First-principles data

BeCdGe2P4 (space group I-4)
functional: r2SCAN + spin-orbit coupling
undoped Seebeck coefficient (c, 600 K): -8 μV/K

Ag2AuZn3 (space group No. 69), 197Au Mössbauer spectroscopy
functional: r²SCAN
quadrupole splitting (Au): 0.93 mm/s
field gradient Vzz (Au): 8.55 ×10²¹ V/m²
field gradient's asymmetry (Au): 0.36

chalcopyrite BCuS2
functional: r²SCAN
hole polaron mass: 1.0 m_e

Ca2ScAlS5 (space group Cmc21)
functional: r²SCAN
rms displacement at 298 K (Ca, a): 0.092 Å
rms displacement at 298 K (Ca, b): 0.124 Å
rms displacement at 298 K (Ca, c): 0.126 Å
rms displacement at 298 K (Sc, a): 0.081 Å
rms displacement at 298 K (Sc, b): 0.088 Å
rms displacement at 298 K (Sc, c): 0.097 Å

Cl8Fe2Os (space group No. 2)
functional: r2SCAN+U+rVV10
mean Bader basin volume (Fe): 10.9 Å³
mean Bader basin volume (Os): 13.7 Å³
mean Bader basin volume (Cl): 27.1 Å³

Se6Sn2Te (space group No. 12), selenium interstitial
functional: DD-RSH-CAM
remark: further charges may be stable
transition level above valence band (+2/0): 0.32 eV
transition level below conduction band (+2/0): 0.31 eV

CrPd5As (space group P4/mmm)
functional: r2SCAN + spin-orbit coupling
orbital moments (spins along c, Cr): 0.022 μB
orbital moments (spins along a, Cr): 0.025 μB

olivine-type Mn2Se4Sn
functional: r²SCAN
Neel temperature: 74 K